{"formula": "Si2Ge3", "sg": "C2/m", "xc": "r2SCAN", "lowest optical phonon frequency at Γ (imaginary shown as negative) [cm^-1]": 82.19, "κ_l,avg (300 K) [W/(m·K)]": 43.55, "direction-averaged lattice contribution to the thermal conductivity at 300 K with every element isotopically pure [W/(m·K)]": 48.75}
{"formula": "CsKPtH2", "sg": "R3m", "xc": "r2SCAN", "theoretical E_gap [eV]": 2.57}
{"formula": "LiCd2InTe4", "sg": "I-42m", "xc": "N12", "atomic volume [Å³/atom]": 33.7}
{"formula": "ordered Mg0.25Zn0.75Te", "sg": "Amm2", "xc": "WC", "atomic volume [Å³/atom]": 30.0}
{"formula": "LaAu2Pt3", "sg": "Cmmm", "xc": "r2SCAN", "formation enthalpy [eV/atom]": -0.69}
{"formula": "Ti3Ru2Zn", "sg": "P4/mmm", "xc": "r2SCAN", "ρ [g/cm³]": 7.758, "mean NN distance [Å]": 2.654, "length of lattice vector a [Å]": 3.087, "lattice parameter c [Å]": 9.236, "mean bond length between the Zn site and its 8 nearest neighbours [Å]": 2.704}
{"formula": "NaTlFe2O4", "sg": "C2", "xc": "HSE06", "net magnetic moment μ [μB per atom]": 0.00}
{"formula": "Ag2Al2SSe3", "sg": "C2", "xc": "PBEsol", "formation enthalpy [eV/atom]": -0.62}
{"formula": "D022 NbPd3", "sg": "I4/mmm", "case": "+1.8% shear strain between [110] and [001]", "xc": "r2SCAN", "lowest optical phonon frequency at Γ (imaginary shown as negative) [cm^-1]": 145.3}
{"formula": "AlTaO4", "sg": "F-43m", "xc": "QSGW", "theoretical minimum direct band gap [eV]": 8.916}
{"formula": "MoRh", "sg": "P-6m2", "xc": "r2SCAN", "atomic volume [Å³/atom]": 14.6}
{"formula": "Ti2WC2", "sg": "R3m", "xc": "PET-OMat-S (machine-learned potential)", "formation enthalpy [eV/atom]": -0.65}